| crystal | space group | method | formation energy per atom [eV atom⁻¹] | lab value |
|---|---|---|---|---|
| iron telluride | Cmc2_1, orthorhombic | r2SCAN+rVV10 | 0.11 | - |
| Gd4Bi2O9 | P-3m1, trigonal | r2SCAN | -2.85 | - |
| Ta6Au5C4 | R-3m, rhombohedral | r2SCAN | -0.46 | - |
| Y16Pt7Ge8 | Pm, monoclinic | r2SCAN | -1.14 | - |
| Sc2InGe2 | P4/mbm, tetragonal | r2SCAN | -0.65 | - |
| YFe11Ge | P4/nmm, tetragonal | r2SCAN | -0.11 | - |
| AcRh2Sn | Cmcm, orthorhombic | r2SCAN | -0.73 | - |
| Zr4AgSe2 | I4/mmm | r2SCAN | -0.81 | - |
| IrTa2O6 | P4_2/mnm, tetragonal | r2SCAN | -2.33 | - |
| Ga3P6N13 | R3m, rhombohedral | r2SCAN | -0.54 | - |
| TiV4O12 | P2_13, cubic | r2SCAN+U | -2.44 | - |
| Hf2PbB3 | P-3m1, trigonal | r2SCAN | -0.78 | - |
| Re3B4 | P-3m1, trigonal | r2SCAN | -0.41 | - |
| KCu9 | P-31m | r2SCAN+rVV10 | 0.15 | - |
| Ti3C2As | P6_3/mmc, hexagonal | r2SCAN | -1.01 | - |
| Ba4Te3Br | I4/mmm, tetragonal | r2SCAN+rVV10 | -2.07 | - |
| rock-salt PbSe | Fm-3m | r2SCAN+rVV10 | -0.67 | formation enthalpy -103.2 kJ/mol (clausthalite, 298 K) |
| La4Cu2O4(SO4)Se2 | Ccce | r2SCAN | -2.58 | - |
| LaGa6 | P4/nbm | r2SCAN | -0.41 | - |
| Rh2Pd5Au6Hg2Cd12 | C2/m | r2SCAN | -0.28 | - |
| Cu23O12 | P222 | r2SCAN | -0.48 | - |
| Lu6Os6Ga17 | Fm-3m | r2SCAN | -0.48 | - |
| ordered Mg0.2Cd0.8O | I-4, tetragonal | HSE06 | -1.34 | - |
| vanadium(II) phosphate | P4_332, cubic | r2SCAN+U | -2.44 | - |